DFT results

- ordered MgTe0.5S0.5 (P3m1, No. 156), magnesium-site aluminum (AlMg), 1b position, (x, y, z) = (1/3, 2/3, 0.44), growth chemical potentials giving the defect its lowest E_form: r²SCAN+rVV10 with HSE06 band edges formation energy with the Fermi level at midgap -0.35 eV
- C16H14CuO6 (P21/c, No. 14): HSE06 calculated electronic band gap of a single layer 3.51 eV
- forsterite (dimagnesium silicate), oxygen-site fluorine (FO), on the 8d position, fractional coordinates 0.16, 0.53, 0.28: r²SCAN with HSE06 band edges trap level Et − Ev (1-/1+) 5.36 eV, trap depth Ec − Et (1-/1+) 1.33 eV
- magnesium monoxide, oxygen divacancy (VO–VO): r2SCAN binding energy Eb ((V(O)-V(O))^{4+} from V(O)^{2+} + V(O)^{2+}, energy cost of separating the pair) -1.45 eV, binding energy Eb ((V(O)-V(O))^{3+} from V(O)^{1+} + V(O)^{2+}, energy cost of separating the pair) -0.53 eV, binding energy Eb ((V(O)-V(O))^{2+} from V(O)^{1+} + V(O)^{1+}, energy cost of separating the pair) -0.38 eV, binding energy Eb ((V(O)-V(O))^{1+} from V(O)^{0} + V(O)^{1+}, energy cost of separating the pair) 0.38 eV, binding energy Eb ((V(O)-V(O))^{0} from V(O)^{0} + V(O)^{0}, energy cost of separating the pair) 0.12 eV
- Lu2Ru0.25Ti1.75O7 (Fd-3m, No. 227), random substitutional alloy: r2SCAN (remark: The cell didn't keep the structure that is given, since the atoms of one kind of site moved 0.18 Å together, so its values are those of a distorted form) ⟨Ru–O⟩ bond length 1.99 Å, ⟨Ti–O⟩ bond length 1.95 Å
- Sr2Bi2O2S3 (C2/m), S vacancy, site 4i at 0.37 0 0.29: HSE06 (remark: further charges may be stable) trap level Et − Ev (0/2+) 1.23 eV, trap depth Ec − Et (0/2+) 0.85 eV, trap level Et − Ev (2-/0) 1.73 eV, trap depth Ec − Et (2-/0) 0.35 eV
- (0001) mu-Mo6Fe7 surface, terminated by 3 Fe over Mo: r2SCAN work function Φ 4.73 eV
- (010) Pb2Ti4O9F2 surface (C2/m, No. 12), terminated by Pb2Ti4O9F2 over Pb2Ti4O9F2, from the bulk band edges: HSE06 electron affinity 3.04 eV